compound, theory, r(C···H) of the scissile bond in the transition structure [Å], "ν‡ (magnitude of the imaginary frequency, fixed slab) [1/cm]", Bader charge on the adsorbate in the transition state (net) [e], zero-point energy correction to the forward activation energy [eV]
the reaction CH2C(C)CH* → CH2C(C)C* + H* on Ru(0001), rev-vdW-DF2, 1.65, 837, -1.06, -0.16